First-principles data

Q: What does DFT (r2SCAN) give for an O atom (bonded to 1 In, 2 Ga and 1 Zn; 2.81 Å from the defect) at interstitial H (charge -1; as a hydroxyl; nearest metals Ga at 2.4 Å, Ga at 2.5 Å, In at 2.6 Å, Ga at 2.7 Å and In at 2.9 Å) in amorphous 1:4:1 indium-gallium-zinc oxide (remark: such values missed their lab check; a learned potential made the glass; metals trap two of the electrons, and in HSE06 such forms are almost never as stable as charge +1; includes a lasting rearrangement of the glass; the sign means little, as η is near 1)?
A: The ¹⁷O C_Q is 3.31 MHz and the EFG asymmetry parameter η is 0.95.

Task: estimate the CCSD(T)//ωB97X-D3(BJ) result for In(CH3)3 + SiH2Cl2 → In(CH3)2Cl + SiH2ClCH3 (gas-phase ligand exchange) (remark: not checked against measurements; its basis overbinds saddles with such heavy atoms, so the barrier is probably too low).
Answer: activation enthalpy at 298 K relative to the separated reactants on the singlet surface 69.9 kJ/mol

Task: estimate the hybrid DFT (HSE06) result for an Ir interstitial defect in m-hafnia (spin-polarized, total moment 1 μB at charge state 0 and 0 μB at charge state -1, not the lowest-energy structure but a metastable one at charge state -1) (remark: one charge is never the lowest (negative U); from an extrapolated curve; such barriers missed their lab check, and real ones can be far lower).
Answer: ΔE_b for electron capture, q = 0 (classical, from potential energy curves along the configuration coordinate) 0.03 eV

Task: estimate the r2SCAN+rVV10//rev-vdW-DF2 result for the (100) surface of Mo5Si3 (I4/mcm) (outer planes as cut: Mo2/Si2/Mo2/Mo2Si2 at depths of 0.0/0.6/1.4/2.2 Å, axes: 9.7 × 9.7 × 4.9 Å) (remark: not checked against measurements).
Answer: workfunction 4.60 eV

Q: What does r2SCAN+rVV10 give for one H2 molecule in amorphous Si3N4 network (lowest-energy site in one cell, centered 2.68 Å from the nearest atom of the pristine glass, shortest contact H–N 2.50 Å) (remark: not checked against measurements; a learned potential made the glass; for the intact gas, which may also react with the glass)?
A: The E_sol (vs. free gas, < 0 if bound) is 0.01 eV and the ZPE correction to the solution energy is 0.13 eV.

Q: What does PBE0-D3(BJ) give for gaseous [AlHCl2]2?
A: The d(Al-H), centre to ligand is 1.559 Å, the min. d(Al-Cl) (central atom–ligand) is 2.090 Å, the maximum Al-Cl distance between the central atom and its ligands is 2.283 Å, the central Al atomic charge from intrinsic atomic orbitals is 0.85 e, the Q_Bader of the central Al is 2.35 e and the intramolecular distance between the two central atoms is 3.200 Å.

Q: What does harmonic transition-state theory on r2SCAN+rVV10//rev-vdW-DF2 give for the bond-breaking step that turns adsorbed AlI3 into adsorbed AlI2 plus iodine adatom on Al/Co-terminated CoAl(110) (remark: the same calculation in rev-vdW-DF2 missed its lab check on barriers; a bond is so stretched that an adsorbate may be little more than its pieces; it probably has a faster way to split; the slab's lower magnetic state isn't used)?
A: The log10 of the reverse rate coefficient in s⁻¹ per surface site at 300 °C, for unit coverages of the reacting species is 5.3.

Task: estimate the rev-vdW-DF2 result for Si2Cl6 adsorbed on bare Ru(0001) (coverage 0.99 per nm², reacted: split into SiCl (on Ru), 3 × Cl (on Ru) and SiCl2 (on Ru), 1 Si-Si and 3 Si-Cl bonds opened) (remark: the same calculation in r2SCAN+rVV10 missed its lab check; other products may be lower).
Answer: reactive chemisorption energy, gas-phase reference (negative = exothermic) -6.07 eV

Task: estimate the binary-encounter-Bethe (BEB) theory on Hartree-Fock orbitals with an ωB97M-V threshold result for gaseous SiH3(NH2) (name: aminosilane) (remark: not checked against measurements).
Answer: electron-impact total ionization cross section (TICS) at 70 eV 6.85 Å², electron-impact total ionization cross section (TICS) at 100 eV 6.55 Å², electron-impact total ionization cross section (TICS) at 200 eV 5.06 Å², electron-impact total ionization cross section (TICS) at 500 eV 2.90 Å² and electron-impact total ionization cross section (TICS) at 1000 eV 1.74 Å²

Task: estimate the rev-vdW-DF2 result for the reaction Rh(acac)3* → Rh(CH3C(O)CHC(CH2)O)(acac)2* + H* on Rh(111) precovered with 2.5 CH3 per nm² (1.57 nm² cell, acac: acetylacetonate) (remark: this method missed its lab check on clean surfaces' barriers; the search may have missed a lower arrangement of the layer; any barrier to entering the layer is left out).
Answer: apparent activation energy relative to the gas-phase reactant -1.78 eV

Task: estimate the DFT (r2SCAN) result for BaBi3 (No. 221) (relaxed using the r2SCAN functional) (remark: without dispersion, so weakly bound layers or chains may lie too far apart; the lattice has imaginary phonons at 295 K in one or more functionals).
Answer: ρλ at constant λ 13.4 ×10⁻¹⁶ Ω m²

Q: What does r2SCAN-D4//ωB97X-D3(BJ) give for the gas-phase electron-impact dissociative ionization CoFCl + e⁻ → Cl⁺ + CoF + 2e⁻ (remark: not checked against measurements; a ground state's spin is unsure)?
A: The thermodynamic energy threshold E_thr at 0 K is 17.35 eV.